{"compound": "dried amorphous SiO2, with strained, exposed Si and 1.4 free OH per nm²", "system": "reaction O-H* + SiMe3(NMe2) → O-SiMe3* + HNMe2 (first ligand exchange), 1.45 nm² cell", "method": "rev-vdW-DF2//r2SCAN+rVV10", "remark": "r2SCAN+rVV10 missed its lab check on barriers; one patch of a glass that a learned potential made", "transition-state energy (relative to the separated reactants) [eV]": -0.43, "reverse barrier (from the adsorbed products) [eV]": 0.95}
{"compound": "clean Ru(0001)", "system": "reaction AlMe2(OiPr) → AlMe(OiPr)* + Me* (AlMe2(OiPr) = isopropoxodimethylaluminium) at a full inhibitor layer of acetylacetone (enol) (bound by Hacac → C5H7O2* + ½ H2; 2.5 per nm²), 1.57 nm² cell", "method": "rev-vdW-DF2//r2SCAN+rVV10", "remark": "not checked against measurements; the inhibitors move aside, over an unknown barrier", "transition-state energy (relative to the separated reactants) [eV]": -0.25, "activation barrier (from the adsorbed state) [eV]": 0.97, "reaction energy (from the separated reactants to the adsorbed products) [eV]": -0.76}
{"compound": "amorphous Si3N4 with 4.3 NH2 and 4.3 NH per nm²", "system": "reaction N-[C4H8O]* + HfI4 → N-HfI3* + [C4H8O]I* at a full inhibitor layer of butanal (bound by butanal → C4H8O*; 0.9 per nm²), 1.16 nm² cell", "method": "r2SCAN+rVV10", "remark": "not checked against measurements; an unconfirmed saddle; its edge-sharing tetrahedra may be unusually reactive; one patch of a glass that a learned potential made; the slab has a lower form", "transition-state energy (relative to the separated reactants) [eV]": -0.65, "activation barrier (from the adsorbed state) [eV]": 1.11}